DFT results

- In<sub>3</sub>Au<sub>4</sub>MgSr<sub>2</sub> in C222, Pt-on-Au substitution (site 1 of 3), substitution level 1/12: DFT (r2SCAN) DOS within ~0.4 eV of E<sub>F</sub> 0.465 states/eV per atom
- MnAl6 in Cmcm, Si substituting for Al (site 2 of 3), 4.17% Si: hybrid DFT (HSE06) DOS within ~0.4 eV of E<sub>F</sub> 0.225 states/eV per atom
- Al<sub>5</sub>W in P6<sub>3</sub>22, Hg-on-Al substitution (site 1 of 3), substitution level 1/30: hybrid DFT (HSE06) DOS within ~0.4 eV of E<sub>F</sub> 0.151 states/eV per atom
- Ga<sub>2</sub>InAl<sub>3</sub>Te<sub>6</sub> in Cm: AM05 DOS within ~0.4 eV of E<sub>F</sub> 0.363 states/eV per atom
- Zr4ZnO2 in P21/m, neutral Zr vacancy (16-fold site), 28-atom cell: DFT (PBEsol) DOS within ~0.4 eV of E<sub>F</sub> 0.471 states/eV per atom
- AlCr<sub>3</sub>Nb<sub>2</sub> in R-3m: DFT (r2SCAN) DOS within ~0.4 eV of E<sub>F</sub> 0.591 states/eV per atom
- Mn<sub>3</sub>As in P2<sub>1</sub>/m, Pb-on-As substitution, substitution level 1/8: r2SCAN+rVV10 (remark: doubtful: the run may have ended in a false, metastable or unconverged electronic or spin state) DOS within ~0.4 eV of E<sub>F</sub> 0.560 states/eV per atom, spin polarization near E<sub>F</sub> -44.99 %, total spin moment per cell 26.67 μ_B
- RhBaF<sub>6</sub> in R-3m, O-on-F substitution, 16.7% O substitution: WC DOS within ~0.4 eV of E<sub>F</sub> 0.098 states/eV per atom, spin polarization near E<sub>F</sub> -23.16 %, total spin moment per cell 2 μ_B, max. atomic spin moment m<sub>s</sub> 0.891 μ_B
- Mo<sub>7</sub>CuN<sub>8</sub> in P3m1, near pair: r2SCAN+SOC DOS within ~0.4 eV of E<sub>F</sub> 0.356 states/eV per atom
- ZrInAl2 in I-4m2, neutral Zr vacancy, 36-atom cell: DFT (r2SCAN) DOS within ~0.4 eV of E<sub>F</sub> 0.360 states/eV per atom
- 6R-TaSe<sub>2</sub>: r2SCAN-L DOS within ~0.4 eV of E<sub>F</sub> 0.557 states/eV per atom
- V<sub>3</sub>B<sub>2</sub> in P4/mbm: r2SCAN+SOC DOS within ~0.4 eV of E<sub>F</sub> 0.368 states/eV per atom
- ScSe<sub>5</sub> in Cmcm: vdW-DF3-opt2 DOS within ~0.4 eV of E<sub>F</sub> 0.398 states/eV per atom
- Nb2AuC in R-3m, neutral Au vacancy, 28-atom cell: DFT (r2SCAN) DOS within ~0.4 eV of E<sub>F</sub> 0.512 states/eV per atom
- Sn<sub>4</sub>CuAu<sub>2</sub>Co in P3m1, neutral Au vacancy defect (next to 1 Au, 1 Cu and 6 Sn), 32 atoms/cell: DFT (r2SCAN) DOS within ~0.4 eV of E<sub>F</sub> 0.489 states/eV per atom
- Sc6CrTe2 in P-62m: TM DOS within ~0.4 eV of E<sub>F</sub> 0.777 states/eV per atom
- TiNbMo2 in Fm-3m: DFT (PBEsol) DOS within ~0.4 eV of E<sub>F</sub> 1.117 states/eV per atom
- Mo<sub>2</sub>LaSi<sub>2</sub>C in P4/mmm: OFR2 DOS within ~0.4 eV of E<sub>F</sub> 0.515 states/eV per atom
- Nb2W5C7 in P-6m2, N substituting for C (site 2 of 4), 14.3% N: SCAN+rVV10 DOS within ~0.4 eV of E<sub>F</sub> 0.262 states/eV per atom
- FeMnCs<sub>2</sub>C<sub>6</sub>N<sub>6</sub> in I4/mmm: DFT (LDA) DOS within ~0.4 eV of E<sub>F</sub> 0.275 states/eV per atom, spin polarization near E<sub>F</sub> -84.05 %, max. atomic spin moment m<sub>s</sub> 0.845 μ_B
- MoV<sub>8</sub>Hf<sub>3</sub> in Cm, neutral Hf vacancy defect (next to 3 Hf, 1 Mo and 12 V), 36 atoms/cell: optB88-vdW DOS within ~0.4 eV of E<sub>F</sub> 1.381 states/eV per atom
- GaBa<sub>3</sub>O<sub>5</sub> in I4/mcm, F-on-O substitution (14-fold site), substitution level 1/20: DFT (r2SCAN) DOS within ~0.4 eV of E<sub>F</sub> 0.957 states/eV per atom
- AlPtCa in Pbcm: DFT (r2SCAN) DOS within ~0.4 eV of E<sub>F</sub> 0.438 states/eV per atom
- MnP-type VS: DFT (r2SCAN) DOS within ~0.4 eV of E<sub>F</sub> 0.832 states/eV per atom
- PTe in C2/m: rVV10 (remark: doubtful: the cells may differ in a second way, such as a distortion that only some of them made, so their differences needn't come from the stated change) DOS within ~0.4 eV of E<sub>F</sub> 0.273 states/eV per atom
- Bi<sub>2</sub>Pt<sub>3</sub>Se<sub>2</sub> in I2<sub>1</sub>3, Pb-on-Pt substitution, substitution level 1/12: DFT (PBEsol) DOS within ~0.4 eV of E<sub>F</sub> 0.320 states/eV per atom
- MoNbCN in P-6m2, Ti-on-Mo substitution, substitution level 1/8: DFT (r2SCAN) DOS within ~0.4 eV of E<sub>F</sub> 0.406 states/eV per atom
- Pd<sub>9</sub>ZrSb<sub>2</sub> in P4/mmm: DFT (r2SCAN) DOS within ~0.4 eV of E<sub>F</sub> 0.440 states/eV per atom
- CoIrMn<sub>4</sub>Si<sub>2</sub> in P-4m2, Fe-on-Ir substitution, substitution level 1/4: DFT (r2SCAN) (remark: doubtful) DOS within ~0.4 eV of E<sub>F</sub> 0.492 states/eV per atom, spin polarization near E<sub>F</sub> 81.55 %, total spin moment per cell 23 μ_B, max. atomic spin moment m<sub>s</sub> 3.244 μ_B
- La2Pd5Ge2 in P4/mmm, neutral Pd-on-Ge antisite, 36-atom cell: DFT (PBEsol) DOS within ~0.4 eV of E<sub>F</sub> 0.441 states/eV per atom
- La2Au4ZnGa3 in C222, Zr substituting for La, 1 in 6: r2SCAN+SOC DOS within ~0.4 eV of E<sub>F</sub> 0.508 states/eV per atom
- orthorhombic Cu<sub>2</sub>GeSe<sub>3</sub>: optB88-vdW DOS within ~0.4 eV of E<sub>F</sub> 0.200 states/eV per atom